Formula & System & Theory & Remark & Result \\
\hline
reactant complex of the gas-phase ligand exchange Zr(N(CH3)2)4 + Zn(C2H5)2 → Zr(N(CH3)2)3(C2H5) + Zn(N(CH3)2)(C2H5) & singlet state & PBE0-D3(BJ)//ωB97X-D3(BJ) & not checked against measurements & ΔH_298 with respect to the isolated reactants -38.0 kJ/mol \\
corundum (Al₂O₃) & point defect Sc_Al, charge +1, spin 1/2, about C1 symmetry, nucleus: Al with 6 O at 1.84 to 1.97 Å, 1.92 Å from the atom with the most spin & r2SCAN on HSE06 geometries & - & net spin within the atom's Voronoi cell -0.004 electrons \\